Simulation summary

## Ta2Co in Fm-3m
RPBE results
ΔH_f: 0.3 eV per atom